Computed values

In the lab, unstrained SnO (P4/nmm) shows a smallest direct gap of 2.5 eV.
Q: What does LDA give for SnO (space group Pmn21) (-1% uniaxial strain along [001])?
A: The theoretical minimum direct band gap is 1.871 eV.

Experiment gives unstrained AlSb (F-43m) a smallest direct gap of 2.21 eV (298 K).
Task: estimate the PBEsol+SOC result for wurtzite AlSb (space group P63mc) (-1.2% biaxial strain in the (0001) plane).
Answer: theoretical minimum direct band gap 0.811 eV

Q: What does PBE give for O2-type LiCoO2?
A: The theoretical minimum direct band gap is 1.163 eV.

Task: estimate the HSE06@PBE result for Mg2CdZnS4 (space group I-42m).
Answer: theoretical minimum direct band gap 3.278 eV

Q: What does GW (G0W0 from PBEsol) give for InAl3N4 (space group P-6m2)?
A: The theoretical minimum direct band gap is 3.216 eV.

Task: estimate the PBE result for a 2D sheet of SnPt2S6.
Answer: theoretical minimum direct band gap 1.829 eV

Q: What does HSE06@PBE give for Sn4S7Se (space group P3m1)?
A: The theoretical minimum direct band gap is 1.917 eV.

Q: What does B3LYP give for CdMgSSe (space group P3m1) (+1% (11-20) biaxial strain)?
A: The theoretical minimum direct band gap is 2.501 eV.

Task: estimate the GW (G0W0 from PBEsol) result for Sc2BiO4Cl (space group P4/mmm).
Answer: theoretical minimum direct band gap 3.966 eV

Q: What does PBEsol give for Cs3RbCl4 (space group Cmmm) (+2% uniaxial deformation along [010])?
A: The theoretical minimum direct band gap is 4.683 eV.

Task: estimate the r²SCAN result for a 2D sheet of GeSb2Se4 (uniaxial ΔL/L0 = +1% along the in-plane direction orthogonal to a shortest lattice vector).
Answer: theoretical minimum direct band gap 0.472 eV

Task: estimate the HSE06 result for HfSSe (space group P3m1) (-3.6% biaxial strain in the (0001) plane) (remark: doubtful: the step to a band edge, which was taken from another method's bands, may not hold here).
Answer: theoretical minimum direct band gap 1.813 eV

Q: What does HSE03 give for La2ScAlO6 (space group P4/mmm) (at 7.5 GPa)?
A: The theoretical minimum direct band gap is 4.113 eV.

Task: estimate the PBE0 result for BaCaTi2O6 (space group Fm-3m).
Answer: theoretical minimum direct band gap 3.987 eV

As measured, unstrained WO3 (P21/c) has a smallest direct gap of 3.5 eV (direct optical gap, photoelectrochemical).
Task: estimate the vdW-DF-cx result for WO3 (space group Cmcm) (+1.6% (010) biaxial strain).
Answer: theoretical minimum direct band gap 1.060 eV

Q: What does PBEsol give for PbBi2TiO6 (space group R3)?
A: The theoretical minimum direct band gap is 2.286 eV.

Task: estimate the LAK result for Pb3SnTi2O9 (space group P4/mmm).
Answer: theoretical minimum direct band gap 2.311 eV

Task: estimate the HSE06@PBE result for InAlS3 (space group Cm).
Answer: theoretical minimum direct band gap 2.608 eV

Q: What does HSE06 give for Pb3S2Se (space group P-3m1) (+0.8% (0001) biaxial strain)?
A: The theoretical minimum direct band gap is 0.492 eV.

Q: What does HSE06@PBE give for Pb2ZrSnO6 (space group R3m) (-1.5% uniaxial deformation along [0001])?
A: The theoretical minimum direct band gap is 4.495 eV.

Q: What does HSE06@PBE give for PbHgS2 (space group P3m1) (on the lattice of PbCdS2)?
A: The theoretical minimum direct band gap is 1.682 eV.

Q: What does HSE06@PBE give for cubic perovskite KZnF3 (+2% strain along the [001] axis, no transverse cell relaxation)?
A: The theoretical minimum direct band gap is 7.658 eV.

When LiCl (NaCl structure, Fm-3m) is measured, the band gap is 9.4 eV.
Task: estimate the GW (G0W0 from LDA) result for zinc-blende LiCl.
Answer: theoretical minimum direct band gap 8.821 eV

Experimentally, Al0.5In0.5N (alloy, wurtzite, P63mc) has an optical gap of 2.56 eV (film, sputtered on sapphire, degenerate n-type 10^20-10^21 cm-3, Burstein-Moss shifted).
Q: What does PBE give for InAlN2 (space group P3m1) (+1% uniaxial deformation along [0001])?
A: The theoretical minimum direct band gap is 0.815 eV.